Relaxed structures from a DFT study of a single Mo adatom on Pt(111) with a quarter monolayer of Cl

They can include metastable forms and reference structures, such as a clean host or a free molecule. Learned potentials proposed many of the starting structures, and made any amorphous part.

A clean slab (Cl4Pt64, net moment 19 μB), relaxed in r2SCAN+rVV10 with the first 32 atoms held:
68
Lattice="11.1036 0 0 5.5518 9.616 0 0 0 23.9" pbc="T T F"
Pt 1.387 0.801 2
Pt 4.163 0.801 2
Pt 6.939 0.801 2
Pt 9.714 0.801 2
Pt 2.775 3.205 2
Pt 5.551 3.205 2
Pt 8.327 3.205 2
Pt 11.103 3.205 2
Pt 4.163 5.609 2
Pt 6.939 5.609 2
Pt 9.714 5.609 2
Pt 12.49 5.609 2
Pt 5.551 8.013 2
Pt 8.327 8.013 2
Pt 11.103 8.013 2
Pt 13.878 8.013 2
Pt 2.775 1.603 4.267
Pt 5.551 1.603 4.267
Pt 8.327 1.603 4.267
Pt 11.102 1.603 4.267
Pt 4.163 4.007 4.267
Pt 6.939 4.007 4.267
Pt 9.715 4.007 4.267
Pt 12.49 4.007 4.267
Pt 5.551 6.411 4.267
Pt 8.327 6.411 4.267
Pt 11.102 6.411 4.267
Pt 13.878 6.411 4.267
Pt 6.939 8.815 4.267
Pt 9.714 8.815 4.267
Pt 12.49 8.815 4.267
Pt 15.266 8.815 4.267
Pt 2.774 0.006 6.486
Pt 8.327 0.006 6.486
Pt 1.391 2.402 6.486
Pt 4.158 2.402 6.486
Pt 6.943 2.402 6.486
Pt 9.71 2.402 6.486
Pt 5.551 4.814 6.486
Pt 11.103 4.813 6.486
Pt 4.167 7.209 6.486
Pt 6.934 7.209 6.486
Pt 9.719 7.209 6.486
Pt 12.486 7.209 6.486
Pt 5.551 0 6.621
Pt 11.102 0 6.624
Pt 2.775 4.808 6.623
Pt 8.327 4.808 6.623
Pt 5.551 3.205 8.722
Pt 11.103 3.205 8.722
Pt 8.327 8.014 8.722
Pt 13.878 8.014 8.722
Pt 1.357 0.784 8.816
Pt 4.193 0.784 8.813
Pt 6.908 0.784 8.813
Pt 9.745 0.784 8.816
Pt 2.775 3.241 8.815
Pt 8.327 3.241 8.815
Pt 4.132 5.592 8.815
Pt 6.969 5.592 8.815
Pt 9.684 5.592 8.815
Pt 12.521 5.592 8.815
Pt 5.551 8.048 8.814
Pt 11.102 8.049 8.813
Cl 2.769 1.602 10.701
Cl 8.333 1.602 10.701
Cl 5.551 6.407 10.701
Cl 11.103 6.412 10.701

A clean slab (Cl4Pt64), relaxed in PBEsol with the first 32 atoms held:
68
Lattice="11.0829 0 0 5.5415 9.5981 0 0 0 23.8556" pbc="T T F"
Pt 1.384 0.799 1.996
Pt 4.155 0.799 1.996
Pt 6.926 0.799 1.996
Pt 9.697 0.799 1.996
Pt 2.77 3.199 1.996
Pt 5.54 3.199 1.996
Pt 8.311 3.199 1.996
Pt 11.082 3.199 1.996
Pt 4.155 5.598 1.996
Pt 6.926 5.598 1.996
Pt 9.697 5.598 1.996
Pt 12.467 5.598 1.996
Pt 5.54 7.997 1.996
Pt 8.311 7.997 1.996
Pt 11.082 7.997 1.996
Pt 13.853 7.997 1.996
Pt 2.77 1.599 4.259
Pt 5.54 1.599 4.259
Pt 8.311 1.599 4.259
Pt 11.082 1.599 4.259
Pt 4.155 3.998 4.259
Pt 6.926 3.998 4.259
Pt 9.697 3.998 4.259
Pt 12.467 3.998 4.259
Pt 5.54 6.398 4.259
Pt 8.311 6.398 4.259
Pt 11.082 6.398 4.259
Pt 13.853 6.398 4.259
Pt 6.926 8.797 4.259
Pt 9.697 8.797 4.259
Pt 12.467 8.797 4.259
Pt 15.238 8.797 4.259
Pt 2.77 0.005 6.478
Pt 8.311 0.005 6.478
Pt 1.39 2.396 6.478
Pt 4.15 2.396 6.478
Pt 6.931 2.396 6.478
Pt 9.691 2.396 6.478
Pt 5.54 4.804 6.478
Pt 11.082 4.804 6.478
Pt 4.16 7.195 6.478
Pt 6.92 7.195 6.478
Pt 9.702 7.195 6.478
Pt 12.462 7.195 6.478
Pt -0.001 -0.001 6.585
Pt 5.54 -0.001 6.585
Pt 2.77 4.798 6.585
Pt 8.311 4.798 6.585
Pt 5.54 3.199 8.7
Pt 11.082 3.199 8.7
Pt 8.311 7.997 8.7
Pt 13.853 7.997 8.7
Pt 1.352 0.78 8.789
Pt 4.187 0.78 8.789
Pt 6.894 0.78 8.789
Pt 9.729 0.78 8.789
Pt 2.77 3.236 8.789
Pt 8.311 3.236 8.789
Pt 4.123 5.58 8.789
Pt 6.958 5.58 8.789
Pt 9.664 5.58 8.789
Pt 12.499 5.58 8.789
Pt 5.54 8.034 8.789
Pt 11.082 8.034 8.789
Cl 2.77 1.599 10.631
Cl 8.311 1.599 10.631
Cl 5.54 6.398 10.631
Cl 11.082 6.398 10.631

A clean slab (Cl4Pt64), relaxed in RPBE with the first 32 atoms held:
68
Lattice="11.2939 0 0 5.6469 9.7808 0 0 0 24.3097" pbc="T T F"
Pt 1.411 0.814 2.034
Pt 4.234 0.814 2.034
Pt 7.058 0.814 2.034
Pt 9.881 0.814 2.034
Pt 2.822 3.259 2.034
Pt 5.646 3.259 2.034
Pt 8.469 3.259 2.034
Pt 11.293 3.259 2.034
Pt 4.234 5.705 2.034
Pt 7.058 5.705 2.034
Pt 9.881 5.705 2.034
Pt 12.704 5.705 2.034
Pt 5.646 8.15 2.034
Pt 8.469 8.15 2.034
Pt 11.293 8.15 2.034
Pt 14.116 8.15 2.034
Pt 2.822 1.629 4.34
Pt 5.646 1.629 4.34
Pt 8.469 1.629 4.34
Pt 11.293 1.629 4.34
Pt 4.234 4.074 4.34
Pt 7.058 4.074 4.34
Pt 9.881 4.074 4.34
Pt 12.704 4.074 4.34
Pt 5.646 6.52 4.34
Pt 8.469 6.52 4.34
Pt 11.293 6.52 4.34
Pt 14.116 6.52 4.34
Pt 7.058 8.965 4.34
Pt 9.881 8.965 4.34
Pt 12.704 8.965 4.34
Pt 15.528 8.965 4.34
Pt 2.822 0.006 6.595
Pt 8.469 0.006 6.595
Pt 1.417 2.441 6.595
Pt 4.228 2.441 6.595
Pt 7.064 2.441 6.595
Pt 9.875 2.441 6.595
Pt 5.646 4.896 6.595
Pt 11.293 4.896 6.595
Pt 4.24 7.331 6.595
Pt 7.052 7.331 6.595
Pt 9.887 7.331 6.595
Pt 12.698 7.331 6.595
Pt -0.001 -0.001 6.719
Pt 5.646 -0.001 6.719
Pt 2.822 4.889 6.719
Pt 8.469 4.889 6.719
Pt 5.646 3.259 8.857
Pt 11.293 3.259 8.857
Pt 8.469 8.15 8.857
Pt 14.116 8.15 8.857
Pt 1.379 0.796 8.955
Pt 4.266 0.796 8.955
Pt 7.026 0.796 8.955
Pt 9.912 0.796 8.955
Pt 2.822 3.296 8.955
Pt 8.469 3.296 8.955
Pt 4.203 5.686 8.955
Pt 7.089 5.686 8.955
Pt 9.85 5.686 8.955
Pt 12.736 5.686 8.955
Pt 5.646 8.186 8.955
Pt 11.293 8.186 8.955
Cl 2.822 1.629 10.89
Cl 8.469 1.629 10.89
Cl 5.646 6.52 10.89
Cl 11.293 6.52 10.89

A clean slab (Cl4Pt64), relaxed in RPBE with the first 32 atoms held:
68
Lattice="11.2939 0 0 5.6469 9.7808 0 0 0 24.3097" pbc="T T F"
Pt 1.41 0.812 2.034
Pt 4.233 0.812 2.034
Pt 7.056 0.812 2.034
Pt 9.88 0.812 2.034
Pt 2.821 3.257 2.034
Pt 5.645 3.257 2.034
Pt 8.468 3.257 2.034
Pt 11.292 3.257 2.034
Pt 4.233 5.702 2.034
Pt 7.056 5.702 2.034
Pt 9.88 5.702 2.034
Pt 12.703 5.702 2.034
Pt 5.645 8.147 2.034
Pt 8.468 8.147 2.034
Pt 11.292 8.147 2.034
Pt 14.115 8.147 2.034
Pt 2.821 1.627 4.34
Pt 5.645 1.627 4.34
Pt 8.468 1.627 4.34
Pt 11.292 1.627 4.34
Pt 4.233 4.072 4.34
Pt 7.056 4.072 4.34
Pt 9.88 4.072 4.34
Pt 12.703 4.072 4.34
Pt 5.645 6.517 4.34
Pt 8.468 6.517 4.34
Pt 11.292 6.517 4.34
Pt 14.115 6.517 4.34
Pt 7.056 8.962 4.34
Pt 9.88 8.962 4.34
Pt 12.703 8.962 4.34
Pt 15.527 8.962 4.34
Pt 4.221 2.435 6.594
Pt 7.069 2.435 6.594
Pt 1.419 2.457 6.6
Pt 9.87 2.457 6.6
Pt 5.645 4.901 6.594
Pt 11.292 4.899 6.611
Pt 4.225 7.316 6.6
Pt 7.064 7.316 6.6
Pt 9.891 7.326 6.611
Pt 12.693 7.326 6.611
Pt 5.645 9.777 6.557
Pt 8.486 9.778 6.6
Pt 14.097 9.778 6.6
Pt 5.645 0.009 6.769
Pt 2.832 4.881 6.769
Pt 8.457 4.881 6.769
Pt 5.645 3.257 8.797
Pt 1.363 0.785 8.869
Pt 9.926 0.785 8.869
Pt 11.292 3.224 8.883
Pt 5.645 8.201 8.869
Pt 8.439 8.164 8.883
Pt 14.144 8.164 8.883
Pt 4.228 0.805 9.021
Pt 7.062 0.805 9.021
Pt 2.813 3.255 9.021
Pt 8.477 3.255 9.021
Pt 4.23 5.71 9.021
Pt 7.059 5.71 9.021
Pt 9.824 5.67 8.969
Pt 12.759 5.67 8.969
Pt 11.292 8.211 8.969
Cl 11.292 6.517 10.836
Cl 3.372 1.945 11.022
Cl 7.917 1.945 11.022
Cl 5.645 5.881 11.022
